DFT results

TiV2CrN4 (Cmmm) | MS-B86bl (remark: doubtful: it includes the strain energy of another functional's geometry) | formation energy per atom -0.93 eV/atom
FeMnAl2 (P4/mmm) | r2SCAN (remark: doubtful: it relaxed to a cell whose proportions differ from the given one's by over 8%) | lowest zone-center optical phonon frequency (negative if imaginary) 183.0 cm-1
YInF6 (R-3) | PET-MAD-S 1.6 (machine-learned potential) | atomic volume 17.6 A^3/atom
Zn6IrPt (P4/mmm) | SevenNet-l3i5 (machine-learned potential) (remark: without LO-TO splitting) | highest-frequency Γ mode without LO–TO splitting 197 cm-1
ordered Hf0.5Zr0.5SeTe (P-3m1) | r2SCAN+rVV10 | near-Fermi-level density of states (DOS, window half-width ≈ 0.4 eV) 0.169 states/eV per atom
ordered SnS1.5Se0.25Te0.25 (P3m1) | r2SCAN+rVV10 | formation energy per atom -0.47 eV/atom
SrAu2Ga2 (Fddd), keeping the SrRh2Ga2 lattice | r2SCAN | mean distance to the closest neighbouring atom 2.612 Å | ⟨dNN⟩ (Au site, 4-fold coordination) 2.515 Å
As4S3Te3, sheet, -3% biaxial strain in its plane | HSE06@PBE | calculated band gap 1.11 eV